| formula | space group | method | bulk modulus [GPa] |
|---|---|---|---|
| Nb9Ni11Sn11 | C2 | r²SCAN | 139 |
| strontium iron titanium oxide Sr₂FeTiO₆ | I4/m | r²SCAN | 164 |